First-principles data

a-SiO2 with 4.1 surface OH sites per nm², etch step (*O)3Si(OH) + H3PO4(g) → (*O)2Si(OH)(OPO(OH)2) + *OH (H3PO4 breaking the Si-O back bond), Si site with initial Si-O bond lengths of 1.59, 1.62, 1.64 and 1.65 Å, cleavage of the 1.65 Å bond, 1.45 nm² surface cell by r2SCAN+rVV10 (remark: one patch of a glass that a learned potential made; one site of one small amorphous model; the surface is metastable, as it has a lower form; charges from the smooth valence density) -> Bader charge of the reacting Si atom at the transition state 3.23 e, Bader charge of the reacting H atom at the transition state 0.70 e